crystal, space group, system, method, total magnetization of the cell [μ_B], maximum spin magnetic moment on a single atom [μ_B]
VMgO3, "Cmcm, no. 63", "In_Mg, 1 out of 6", r2SCAN+rVV10, 7, 0.934